Computed values

According to r²SCAN, the strontium cadmium zinc oxide SrCdZn2O4 [I-42m] has a ρ_calc of 5.53 g/cm³, an energy relative to the most stable decomposition products of 126 meV atom⁻¹ and a cohesive energy of the solid of 3.88 eV atom⁻¹.

At the r²SCAN level, SrTi5O11 [Pnma] shows a ρ_calc of 4.05 g/cm³, an energy relative to the most stable decomposition products of 5 meV atom⁻¹ and a cohesive energy of the solid of 6.68 eV atom⁻¹.

According to r²SCAN, the strontium tantalum nitride Sr2TaN3 [C2/c] has a ρ_calc of 6.20 g/cm³, an energy relative to the most stable decomposition products of -156 meV atom⁻¹ and a cohesive energy of the solid of 5.68 eV atom⁻¹.

According to r²SCAN, the manganese rhodium arsenide MnRhAs [P-62m] has a ρ_calc of 8.58 g/cm³, an energy relative to the most stable decomposition products of -19 meV atom⁻¹, a cohesive energy of the solid of 4.36 eV atom⁻¹ and a density of states at the Fermi level of 0.54 per eV per atom.

According to r2SCAN+rVV10, the mercury lead antimonide HgPb2Sb2 [R-3m] has a ρ_calc of 9.61 g/cm³, an energy relative to the most stable decomposition products of 96 meV atom⁻¹, a cohesive energy of the solid of 2.44 eV atom⁻¹ and a density of states at the Fermi level of 0.50 per eV per atom.

At the r2SCAN+U level, Cu8Fe2O5(PO4)4 [C2] shows a ρ_calc of 4.32 g/cm³ and an energy relative to the most stable decomposition products of 16 meV atom⁻¹.

At the r²SCAN level, Y3NiSn3 intermetallic [C2/m] shows a ρ_calc of 6.60 g/cm³, an energy relative to the most stable decomposition products of 15 meV atom⁻¹, a cohesive energy of the solid of 4.59 eV atom⁻¹ and a density of states at the Fermi level of 0.50 per eV per atom.

At the r²SCAN level, the thorium mercury carbide Th3Hg2C [Cmmm] shows a ρ_calc of 12.17 g/cm³, an energy relative to the most stable decomposition products of -11 meV atom⁻¹, a cohesive energy of the solid of 4.78 eV atom⁻¹ and a density of states at the Fermi level of 0.58 per eV per atom.

At the r²SCAN level, Sr3Ir4Ga4 intermetallic [I-43m] shows a ρ_calc of 9.35 g/cm³, an energy relative to the most stable decomposition products of 6 meV atom⁻¹, a cohesive energy of the solid of 4.74 eV atom⁻¹ and a density of states at the Fermi level of 0.50 per eV per atom.

At the r²SCAN level, the palladium selenide Pd2Se3 [Pmmn] shows a ρ_calc of 6.00 g/cm³, an energy relative to the most stable decomposition products of 10 meV atom⁻¹ and a cohesive energy of the solid of 3.50 eV atom⁻¹.

According to r²SCAN, the lithium strontium bromide Li2SrBr4 [Pnma] has a ρ_calc of 3.90 g/cm³, an energy relative to the most stable decomposition products of 28 meV atom⁻¹ and a cohesive energy of the solid of 3.47 eV atom⁻¹.

Experimentally, Ba3Al2P4 (orthorhombic) has a density of 4.042 g/cm³ (200 K, calculated from X-ray cell). At the r²SCAN level, the barium aluminum phosphide Ba3Al2P4 [C2/c] shows a ρ_calc of 3.89 g/cm³, an energy relative to the most stable decomposition products of 9 meV atom⁻¹ and a cohesive energy of the solid of 4.16 eV atom⁻¹.

At the r²SCAN level, Hf2ZrPb intermetallic [Cmcm] shows a ρ_calc of 11.63 g/cm³, an energy relative to the most stable decomposition products of -22 meV atom⁻¹, a cohesive energy of the solid of 5.52 eV atom⁻¹ and a density of states at the Fermi level of 0.50 per eV per atom.

Measurements on ZnTiO3 (R-3) find a density of 5.12 g/cm³ (298 K). At the r²SCAN level, hexagonal ZnTiO3 shows a ρ_calc of 5.20 g/cm³, an energy relative to the most stable decomposition products of 9 meV atom⁻¹ and a cohesive energy of the solid of 5.59 eV atom⁻¹.

At the r2SCAN+rVV10 level, CsHg3Bi intermetallic [Cmcm] shows a ρ_calc of 9.57 g/cm³, an energy relative to the most stable decomposition products of 9 meV atom⁻¹, a cohesive energy of the solid of 1.36 eV atom⁻¹ and a density of states at the Fermi level of 0.34 per eV per atom.

According to r2SCAN+rVV10, CsPb3Bi intermetallic [I4mm] has a ρ_calc of 8.22 g/cm³, an energy relative to the most stable decomposition products of 19 meV atom⁻¹, a cohesive energy of the solid of 2.76 eV atom⁻¹ and a density of states at the Fermi level of 0.38 per eV per atom.

According to r²SCAN, the lanthanum copper indium selenide La2CuInSe5 [Pnma] has a ρ_calc of 6.40 g/cm³, an energy relative to the most stable decomposition products of 0 meV atom⁻¹ and a cohesive energy of the solid of 4.53 eV atom⁻¹.

At the r2SCAN+rVV10 level, ordered InTe0.5Se0.5 [P-6m2] shows a ρ_calc of 5.58 g/cm³, an energy relative to the most stable decomposition products of 19 meV atom⁻¹ and a cohesive energy of the solid of 3.15 eV atom⁻¹.

In experiments on CaGe2O5 (phase not stated), the density is 4.86 g/cm³. At the r²SCAN level, CaGe2O5 [P-1] shows a ρ_calc of 4.85 g/cm³, an energy relative to the most stable decomposition products of -11 meV atom⁻¹ and a cohesive energy of the solid of 5.29 eV atom⁻¹.

According to r²SCAN, the strontium silver silicide SrAg4Si2 [Cmmm] has a ρ_calc of 7.04 g/cm³, an energy relative to the most stable decomposition products of 34 meV atom⁻¹, a cohesive energy of the solid of 3.42 eV atom⁻¹ and a density of states at the Fermi level of 0.34 per eV per atom.

At the r2SCAN+U level, Ba4MnTiO8 [Cmmm] shows a ρ_calc of 6.19 g/cm³ and an energy relative to the most stable decomposition products of 8 meV atom⁻¹.

According to r2SCAN+D4, ZrAsTe [Immm] has a ρ_calc of 6.82 g/cm³, an energy relative to the most stable decomposition products of -9 meV atom⁻¹ and a density of states at the Fermi level of 0.11 per eV per atom.

According to r2SCAN+rVV10, the copper mercury aluminum selenide CuHg2AlSe4 [I-4] has a ρ_calc of 6.75 g/cm³, an energy relative to the most stable decomposition products of 7 meV atom⁻¹ and a cohesive energy of the solid of 3.01 eV atom⁻¹.

At the r²SCAN level, the niobium carbide Nb10C7 [C2/m] shows a ρ_calc of 7.60 g/cm³, an energy relative to the most stable decomposition products of 46 meV atom⁻¹, a cohesive energy of the solid of 7.53 eV atom⁻¹ and a density of states at the Fermi level of 0.34 per eV per atom.

At the PBEsol level, Ta2Ru3Pd3 intermetallic [Pmmm] shows a ρ_calc of 14.05 g/cm³, an energy relative to the most stable decomposition products of 36 meV atom⁻¹ and a density of states at the Fermi level of 0.66 per eV per atom.

According to r²SCAN, the cobalt indium sulfide Co3In2S2 [R-3m] has a ρ_calc of 7.03 g/cm³, an energy relative to the most stable decomposition products of 74 meV atom⁻¹, a cohesive energy of the solid of 3.88 eV atom⁻¹ and a density of states at the Fermi level of 0.07 per eV per atom.

Experiment gives GaPO4 (trigonal, P3121) a density of 3.567 g/cm³. At the r²SCAN level, GaPO4 [I-4] shows a ρ_calc of 3.07 g/cm³, an energy relative to the most stable decomposition products of 7 meV atom⁻¹ and a cohesive energy of the solid of 5.21 eV atom⁻¹.

According to r²SCAN, the barium titanium tantalum oxide Ba6Ti7Ta9O42 [Cm] has a ρ_calc of 6.81 g/cm³, an energy relative to the most stable decomposition products of -2 meV atom⁻¹, a cohesive energy of the solid of 7.00 eV atom⁻¹ and a density of states at the Fermi level of 0.08 per eV per atom.

At the r2SCAN+rVV10 level, the strontium nickel sulfide SrNi3S3 [P63/m] shows a ρ_calc of 5.19 g/cm³, an energy relative to the most stable decomposition products of 116 meV atom⁻¹, a cohesive energy of the solid of 4.61 eV atom⁻¹ and a density of states at the Fermi level of 0.34 per eV per atom.

At the r2SCAN+rVV10 level, the neodymium scandium chloride NdScCl3 [C2/m] shows a ρ_calc of 3.84 g/cm³ and an energy relative to the most stable decomposition products of 64 meV atom⁻¹.

According to r2SCAN+rVV10, the indium zirconium sulfide InZr2S4 [P2/m] has a ρ_calc of 4.01 g/cm³, an energy relative to the most stable decomposition products of 43 meV atom⁻¹, a cohesive energy of the solid of 5.35 eV atom⁻¹ and a density of states at the Fermi level of 0.35 per eV per atom.

At the r2SCAN+rVV10 level, the cesium copper scandium sulfide CsCuScS3 [Cmcm] shows a ρ_calc of 3.93 g/cm³, an energy relative to the most stable decomposition products of 26 meV atom⁻¹ and a cohesive energy of the solid of 4.50 eV atom⁻¹.